triclinic C11H20N2O3 (P1, triclinic) / r²SCAN+rVV10 / avg. Bader vol. (C) 7.6 Å^3 / avg. Bader vol. (H) 6.2 Å^3 / avg. Bader vol. (O) 18.1 Å^3 / avg. Bader vol. (N) 10.6 Å^3
hexagonal Zr4SiC2S (P-6m2, hexagonal) / r2SCAN / avg. Bader vol. (Zr) 13.0 Å^3 / avg. Bader vol. (Si) 24.4 Å^3 / avg. Bader vol. (C) 14.8 Å^3 / avg. Bader vol. (S) 20.9 Å^3
orthorhombic Cu-Al compound Cu3Al (Immm, orthorhombic) / r2SCAN / avg. Bader vol. (Cu) 13.7 Å^3 / avg. Bader vol. (Al) 7.1 Å^3
YRuIn (P21/m) / r2SCAN / avg. Bader vol. (Y) 15.9 Å^3 / avg. Bader vol. (Ru) 26.0 Å^3 / avg. Bader vol. (In) 21.4 Å^3
Pd5InGe (P4/mmm) / r2SCAN / avg. Bader vol. (Pd) 17.1 Å^3 / avg. Bader vol. (In) 14.8 Å^3 / avg. Bader vol. (Ge) 12.6 Å^3
TlPt(SO4)2 (C2/m) / r2SCAN / avg. Bader vol. (Tl) 31.1 Å^3 / avg. Bader vol. (Pt) 14.5 Å^3 / avg. Bader vol. (S) 3.7 Å^3 / avg. Bader vol. (O) 15.0 Å^3
hexagonal Ta4GaC2P (P-6m2, hexagonal) / r2SCAN / avg. Bader vol. (Ta) 12.8 Å^3 / avg. Bader vol. (Ga) 19.2 Å^3 / avg. Bader vol. (C) 11.4 Å^3 / avg. Bader vol. (P) 17.6 Å^3
ScIrCl6 (C2) / r²SCAN+rVV10 / avg. Bader vol. (Sc) 9.5 Å^3 / avg. Bader vol. (Ir) 14.8 Å^3 / avg. Bader vol. (Cl) 27.0 Å^3
trigonal silver nickel plutonium oxide (AgNiPuO6) (P-31c, trigonal) / r²SCAN+U / avg. Bader vol. (Ag) 13.7 Å^3 / avg. Bader vol. (Ni) 8.2 Å^3 / avg. Bader vol. (Pu) 12.9 Å^3 / avg. Bader vol. (O) 12.3 Å^3
monoclinic Mg-Cu-Al compound Mg2Cu2Al3 (C2/m, monoclinic) / r2SCAN / avg. Bader vol. (Mg) 6.6 Å^3 / avg. Bader vol. (Cu) 27.4 Å^3 / avg. Bader vol. (Al) 15.2 Å^3
tetragonal Ta-Nb-Fe compound Ta3NbFe2 (P4/mmm, tetragonal) / r2SCAN / avg. Bader vol. (Ta) 16.2 Å^3 / avg. Bader vol. (Nb) 16.4 Å^3 / avg. Bader vol. (Fe) 14.6 Å^3
orthorhombic copper aluminum zirconium sulfide (CuAlZrS4) (Imma, orthorhombic) / r2SCAN / avg. Bader vol. (Cu) 14.2 Å^3 / avg. Bader vol. (Al) 4.8 Å^3 / avg. Bader vol. (Zr) 12.2 Å^3 / avg. Bader vol. (S) 25.5 Å^3
hexagonal La-Rh-Pd-Sn compound La3Rh2PdSn3 (P-62m, hexagonal) / r2SCAN / avg. Bader vol. (La) 21.8 Å^3 / avg. Bader vol. (Rh) 24.5 Å^3 / avg. Bader vol. (Pd) 21.4 Å^3 / avg. Bader vol. (Sn) 24.6 Å^3
MgAu6In (I4/mmm) / r2SCAN / avg. Bader vol. (Mg) 5.7 Å^3 / avg. Bader vol. (Au) 20.7 Å^3 / avg. Bader vol. (In) 15.5 Å^3
tetragonal Ta-Co-In compound Ta2Co2In (P4/mbm, tetragonal) / r2SCAN / avg. Bader vol. (Ta) 14.7 Å^3 / avg. Bader vol. (Co) 14.4 Å^3 / avg. Bader vol. (In) 18.4 Å^3
monoclinic C5H7ClNO4PZn (P21/c, monoclinic) / r²SCAN+rVV10 / avg. Bader vol. (Cl) 33.7 Å^3
orthorhombic K2AgGeCl5 (Cmc21, orthorhombic) / r²SCAN+rVV10 / avg. Bader vol. (K) 21.1 Å^3 / avg. Bader vol. (Ag) 21.6 Å^3 / avg. Bader vol. (Ge) 19.3 Å^3 / avg. Bader vol. (Cl) 31.5 Å^3
orthorhombic CuS3Br (Pmna, orthorhombic) / r2SCAN / avg. Bader vol. (Cu) 14.0 Å^3 / avg. Bader vol. (S) 22.4 Å^3 / avg. Bader vol. (Br) 32.2 Å^3
orthorhombic Ni-Pd-Ga compound Ni5PdGa2 (Pbam, orthorhombic) / r2SCAN / avg. Bader vol. (Ni) 11.3 Å^3 / avg. Bader vol. (Pd) 15.2 Å^3 / avg. Bader vol. (Ga) 11.1 Å^3
monoclinic potassium lithium rhodium oxide (K3LiRhO4) (C2/c, monoclinic) / r2SCAN / avg. Bader vol. (K) 19.2 Å^3 / avg. Bader vol. (Li) 2.8 Å^3 / avg. Bader vol. (Rh) 17.9 Å^3 / avg. Bader vol. (O) 16.6 Å^3
triclinic thallium silver gold bromide (TlAg2AuBr6) (P1, triclinic) / r²SCAN+rVV10 / avg. Bader vol. (Tl) 33.0 Å^3 / avg. Bader vol. (Ag) 23.0 Å^3 / avg. Bader vol. (Au) 21.1 Å^3 / avg. Bader vol. (Br) 33.3 Å^3
trigonal rubidium sodium platinum fluoride (RbNaPtF6) (P312, trigonal) / r2SCAN / avg. Bader vol. (Rb) 27.2 Å^3 / avg. Bader vol. (Na) 8.4 Å^3 / avg. Bader vol. (Pt) 12.4 Å^3 / avg. Bader vol. (F) 16.8 Å^3
monoclinic C8H12O2 (P21/c, monoclinic) / r²SCAN+rVV10 / avg. Bader vol. (C) 7.4 Å^3 / avg. Bader vol. (H) 6.4 Å^3 / avg. Bader vol. (O) 12.4 Å^3
tetragonal Y-Cu-Au-Ga compound Y2CuAu4Ga3 (P-4m2, tetragonal) / r2SCAN / avg. Bader vol. (Y) 16.6 Å^3 / avg. Bader vol. (Cu) 14.4 Å^3 / avg. Bader vol. (Au) 24.9 Å^3 / avg. Bader vol. (Ga) 15.3 Å^3
hexagonal Ag2Bi2Al2S3Cl8 (P-62c, hexagonal) / r²SCAN+rVV10 / avg. Bader vol. (Ag) 21.4 Å^3 / avg. Bader vol. (Bi) 24.2 Å^3 / avg. Bader vol. (Al) 4.5 Å^3 / avg. Bader vol. (S) 23.6 Å^3 / avg. Bader vol. (Cl) 32.6 Å^3
ScV2Fe9 (R-3m) / r2SCAN / avg. Bader vol. (Sc) 10.9 Å^3 / avg. Bader vol. (V) 12.3 Å^3 / avg. Bader vol. (Fe) 13.8 Å^3
cubic Ce-Pt compound CePt3 (Pm-3m, cubic) / r2SCAN / avg. Bader vol. (Ce) 15.7 Å^3 / avg. Bader vol. (Pt) 18.5 Å^3
orthorhombic In-Ga-Sn compound InGa7Sn2 (Cmmm, orthorhombic) / r2SCAN / avg. Bader vol. (In) 23.9 Å^3 / avg. Bader vol. (Ga) 20.1 Å^3 / avg. Bader vol. (Sn) 30.2 Å^3
CsCoPuSe3 (Cmcm) / r²SCAN+rVV10 / avg. Bader vol. (Cs) 37.5 Å^3 / avg. Bader vol. (Co) 14.3 Å^3 / avg. Bader vol. (Pu) 20.4 Å^3 / avg. Bader vol. (Se) 35.3 Å^3
monoclinic AgMgGe2O6 (C2/c, monoclinic) / r2SCAN / avg. Bader vol. (Ag) 14.6 Å^3 / avg. Bader vol. (Mg) 4.9 Å^3 / avg. Bader vol. (Ge) 8.0 Å^3 / avg. Bader vol. (O) 14.2 Å^3
CrSnRuO6 (P42nm) / r²SCAN+U / avg. Bader vol. (Cr) 7.6 Å^3 / avg. Bader vol. (Sn) 9.8 Å^3 / avg. Bader vol. (Ru) 9.9 Å^3 / avg. Bader vol. (O) 11.8 Å^3
monoclinic PdHBr4 (C2/c, monoclinic) / r²SCAN+rVV10 / avg. Bader vol. (Pd) 15.3 Å^3 / avg. Bader vol. (H) 3.8 Å^3 / avg. Bader vol. (Br) 33.1 Å^3